First-principles data

Task: estimate the r2SCAN+rVV10 result for the reaction [C2H3O2]* + MoO2Cl2 → Cl* + [C2H3O2]MoO2Cl at a full inhibitor layer of acetic acid (bound by AcOH + OH* → C2H3O2* + H2O; 3.4 per nm²) on amorphous SiO2 with 4.1 OH per nm² (1.45 nm² cell) (remark: an unconfirmed saddle; one patch of a glass that a learned potential made; the slab has a lower form).
Answer: Bader net atomic charge of the reacting Si at the saddle point 3.31 e, Bader net atomic charge of the reacting O at the saddle point -1.32 e, Bader net atomic charge of the reacting Mo at the saddle point 2.55 e and Bader net atomic charge of the reacting Cl at the saddle point -0.58 e